DFT results

Formula & Space group & Method & Result & measured \\
\hline
Ni2Zn & P2/m & DFT (r2SCAN) & nickel 3d density of states at the Fermi energy per eV per nickel atom 0.95; zinc 3d density of states at the Fermi energy per eV per zinc atom 0.012 & - \\
Ni$_{7}$ZnAs$_{2}$ & I4/mmm, no. 139 & DFT (r2SCAN) & mean net atomic charge of Ni from Bader analysis 0.02 e; mean net atomic charge of Zn from Bader analysis 0.31 e; mean net atomic charge of As from Bader analysis -0.24 e & - \\
HfNiB$_{3}$ & Cmcm, no. 63 & DFT (r2SCAN) & N(E$_{F}$) including spin-orbit coupling 0.28 per eV per atom; cohesive energy including spin-orbit coupling 6.48 eV/atom & - \\
Co$_{2}$SiO$_{4}$ & Pnma, no. 62 & r²SCAN+U & B$_{0}$ 148 GPa & bulk modulus 148 GPa (olivine, single crystal, 298 K, adiabatic) \\
Sr$_{2}$HfSnO$_{6}$ & Fm-3m, no. 225 & DFT (r2SCAN) & highest O NQR frequency 0.698 MHz & - \\
Co2Ga3 & P-3m1 & DFT (r2SCAN) & d(log moment)/d(log volume) 5.57; B 139 GPa & - \\
Sr$_{2}$Rh$_{3}$PtGa$_{4}$ & P-4m2, no. 115 & DFT (r2SCAN) & strontium 4d density of states at the Fermi energy per eV per strontium atom 0.30; rhodium 4d density of states at the Fermi energy per eV per rhodium atom 0.38; platinum 5d density of states at the Fermi energy per eV per platinum atom 0.11; gallium 4s density of states at the Fermi energy per eV per gallium atom 0.059; gallium 4p density of states at the Fermi energy per eV per gallium atom 0.35 & - \\
FeIrCuGa & F-43m, no. 216 & r²SCAN with spin–orbit coupling & m$_{orb}$(Fe) for M ∥ a 0.074 μB; m$_{orb}$(Ir) for M ∥ a 0.007 μB; m$_{orb}$(Cu) for M ∥ a -0.002 μB & - \\
SrRuIrO$_{6}$ & P312, no. 149 & DFT (r2SCAN) & shear elastic modulus 40.4 GPa; modulus of elasticity in tension 107 GPa; Poisson ratio 0.33; crystal density 6.35 g/cm^3; B 86.8 GPa; universal elastic anisotropy index 1.2 & - \\
LaAlIrO$_{6}$ & P-31c, no. 163 & r²SCAN shifted to the HSE06 gap & calculated energy difference ΔE (absorption onset minus band gap) 0.22 eV; E$_{onset}$ (direct absorption, α = 10/μm) 2.25 eV; direct absorption coefficient at 589 nm 2.2 per μm; photovoltaic efficiency limit of a 0.5 μm film from direct optical transitions 19.0 % & - \\
HfCo$_{4}$Ir & F-43m, no. 216 & DFT (r2SCAN) & N(E$_{F}$) 0.72 per eV per atom & - \\
scheelite-type OsRbO4 & - & DFT (r2SCAN) & distance to the convex hull 0.0 meV/atom; E$_{coh}$ 4.77 eV/atom; crystal density 4.97 g/cm^3; heat of formation with spin-orbit effects included -1.396 eV/atom & - \\
AgIrBr$_{6}$ & C2/m, no. 12 & r²SCAN+rVV10 & reflectance trough wavelength 600 nm; reflectivity at the dip 9 % & - \\
BaLa$_{2}$Te$_{3}$ & Immm, no. 71 & r²SCAN+rVV10 & real part of the dielectric constant at a wavelength of 633 nm 1.0; ε″(633 nm) 2.5 & - \\
Sc$_{2}$HfSb$_{3}$ & I4/mmm, no. 139 & r²SCAN+rVV10 & imaginary part of the dielectric constant due to interband transitions at 3 eV 15; imaginary part of the dielectric constant due to interband transitions at 5 eV 8.5 & - \\
NaAu2PSe4 & I222 & r²SCAN+rVV10 & closest P–Se contact distance 2.24 Å; closest Au–Se contact distance 2.44 Å; closest Na–Se contact distance 2.91 Å & - \\